Calculated properties

lithium yttrium sulfide (LiYS2) in No. 122 / DFT-r2SCAN / volume per atom 26 A^3/atom
NaInSe2 in P-3m1 / DFT-r2SCAN / ρ_calc 5.080 g/cm³ / mean distance to the closest neighbouring atom 2.838 Å / lattice constant a 3.981 Å / cell parameter along the c axis 7.043 Å / mean bond length between the In site and its 6 nearest neighbours 2.777 Å
beryllium palladium oxide (Be2PdO4) in No. 65 / DFT-PBEsol / minimum optical phonon frequency ω_min at the Γ point (imaginary modes negative) -354.6 cm⁻¹ / relative permittivity εr (electronic contribution, averaged over directions) 5.865 / directionally averaged long-wavelength refractive index 2.422
LiAgTa2O6 in R3 / mBJ / computed direct band gap 2.846 eV